| Compound | Space group | Functional | DOS within ~0.4 eV of EF [states/eV per atom] | Spin polarisation near the Fermi level [%] | Maximum site-projected spin moment [μB] | Enthalpy of mixing ΔH_mix from the R-3 end members Ba₆Os₂N₆O and Ba₆Ru₂N₆O [meV atom⁻¹] |
|---|---|---|---|---|---|---|
| Ba₆N₆OOsRu | R3 | DFT-PBEsol | 0.529 | 8.52 | 0.502 | -2.569 |